r2SCAN gives the O_N substitutional at an N dangling-bond site with two Si and one Ga neighbour, near a Si3N4/polar-face GaN interface (Ga-face (0001) GaN/a-Si3N4 interface 1, 1.4 Å into the Si3N4) (remark: one site in one model; the defect moves or rebonds away from this site; not checked against measurements) a passivation reaction energy (negative = exothermic) with O2 and N2 molecules as reservoirs, EF at mid-gap of GaN of -3.01 eV.